compound & case & functional & remark & isotropic hyperfine constant a(²⁵Mg) [MHz] & anisotropic ²⁵Mg hyperfine coupling constant b (A∥ = a + 2b) [MHz] \\
\hline
MgO & complex formed by a B atom occupying a Mg lattice site and an Al atom occupying a Mg lattice site (BMg–AlMg), charge +1, spin 1/2, about Cs symmetry, nucleus: Mg with 6 O at 2.04 to 2.12 Å and 1 B at 2.53 Å, 2.53 Å from the atom with the most spin & DD-PBE0 on HSE06 geometries & the isotropic part lacks core polarization & -3.36 & -0.16 \\